With rSCAN, we obtain for In4GaAlAs6 (Cm, monoclinic) (external pressure of 3 GPa) a calculated band gap of 0.7 eV. Calculations on Ta6BSi2 (P-62m, hexagonal) with PBE yield a calculated band gap of 0.0 eV. Calculations on wurtzite GaAs (P63mc, hexagonal) (-1.5% axial strain in the [11-20] direction) with GW (G0W0 from PBE) yield a calculated band gap of 1.3 eV. Measurements on unstrained GaAs (F-43m) find a band gap of 1.42 eV (300 K, bulk). With PBE+D3, we obtain for CuC5N3H4S (P21, monoclinic) (external pressure of 4 GPa) a calculated band gap of 1.1 eV.